Computed values

* Ba$_{4}$Se$_{3}$Te [Pmmm]: PET-MAD-S 1.6 (machine-learned potential) E$_{form}$ -2.3 eV/atom
* Ba4PtP [P2/m]: MACE-MPA-0 (machine-learned potential) E$_{form}$ -0.7 eV/atom
* In$_{4}$Se$_{3}$S [R3m]: LDA E$_{form}$ -0.5 eV/atom
* LaNiSi2 [R-3m]: r2SCAN E$_{form}$ -0.8 eV/atom
* Ta$_{2}$Co [I4/mcm]: RPA@r2SCAN E$_{form}$ -0.2 eV/atom
* CaAgBi [F$\bar{4}$3m]: PBEsol E$_{form}$ -0.6 eV/atom
* In2Al3P3Sb2 [R3m]: r2SCAN+rVV10+SOC (remark: doubtful: it includes the strain energy of another functional's geometry) E$_{form}$ -0.3 eV/atom
* InGa$_{4}$N$_{5}$ [I$\bar{4}$m2]: PBEsol E$_{form}$ -0.4 eV/atom
* BaSr$_{3}$Cu$_{4}$Sb$_{4}$ [C2/m]: PET-OMat-S (machine-learned potential) E$_{form}$ -0.7 eV/atom
* NbMoB2 [Pmc21]: LDA E$_{form}$ -0.7 eV/atom
* Mo$_{2}$NbRu$_{2}$Cu [P4mm]: r2SCAN E$_{form}$ 0.1 eV/atom
* InSn [P6$_{3}$/mmc]: RPA@r2SCAN E$_{form}$ 0.1 eV/atom
* TiMo$_{2}$Zr$_{6}$N$_{3}$ [C2/m]: PBEsol E$_{form}$ -0.9 eV/atom
* LaCuTe [P$\bar{6}$m2]: r2SCAN+rVV10 E$_{form}$ -0.9 eV/atom
* BSiPN$_{4}$ [R3]: PET-MAD-S 1.6+D3(BJ) (machine-learned potential) E$_{form}$ -1.0 eV/atom
* LaScO$_{2}$Te [I4mm]: SCAN+rVV10 E$_{form}$ -3.1 eV/atom